DFT results

With r2SCAN+rVV10, we obtain for orthorhombic MgInSnAs₃ (space group Imm2) a B0 of 56 GPa. With r2SCAN+rVV10, we obtain for AlV2Se4 (space group P-1) a B0 of 74 GPa. With r²SCAN, we obtain for trigonal Sr₁₀AgO₂(PO₄)₆ (space group P3̄) a B0 of 80 GPa. Calculations on orthorhombic Ra₅Hg₃Sb (space group Cmmm) with r2SCAN+rVV10 yield a B0 of 21 GPa. Calculations on monoclinic Pt₃In₅ (space group C2/m) with r²SCAN yield a B0 of 117 GPa. Calculations on ScCuSb (space group P-6m2) with r²SCAN yield a B0 of 87 GPa. Calculations on monoclinic LiNb₂S₄ (space group C2/m) with r2SCAN+rVV10 yield a B0 of 58 GPa. Calculations on orthorhombic MnGaAl₃ (space group Imma) with r²SCAN yield a B0 of 84 GPa. With r²SCAN, we obtain for Li26YAu27 (space group Pm-3m) a B0 of 62 GPa. With r²SCAN, we obtain for tetragonal CsLaIr₄Si₄ (space group P4/nmm) a B0 of 69 GPa. With r2SCAN+rVV10, we obtain for hexagonal Na₂LiSb (space group P6₃/mmc) a B0 of 25 GPa. With r²SCAN, we obtain for tetragonal ZnIn(PO₄)(SO₄) (space group I4̄m2) a B0 of 136 GPa. With r²SCAN, we obtain for cubic Zr₃NbO (space group Pm3̄m) a B0 of 150 GPa. Calculations on monoclinic KYHfTiO₆ (space group P2₁/c) with r2SCAN+rVV10 yield a B0 of 124 GPa. Calculations on Ba5La3Sb6 (space group Pc) with r2SCAN+rVV10 yield a B0 of 38 GPa. Calculations on ZrNb3In10 (space group Amm2) with r²SCAN yield a B0 of 94 GPa.